Calculated properties

Task: estimate the r2SCAN result for Ti2Ta2C3 in C2/m.
Answer: Fermi-level density of states g(E_F) in the presence of SOC 0.26 per eV per atom and cohesive energy with SOC 7.61 eV per atom